Ca8Al3 (#2), (1-10) slab, terminated by Ca over Ca and Ca2Al2 by r2SCAN => work function 3.1 eV